DFT results

- niobium tungsten carbide (NbWC) (P3m1), +1% uniaxial deformation along [11$\bar{2}$0]: PET-OMAD-S (machine-learned potential) cell volume per atom 13.1 Å^3/atom
- calcium gallium nitride (CaGaN) (P4/nmm), +1.6% biaxial strain in (001), no Poisson relaxation: GGA-PBE calculated band gap E$_{g}$ 0.00 eV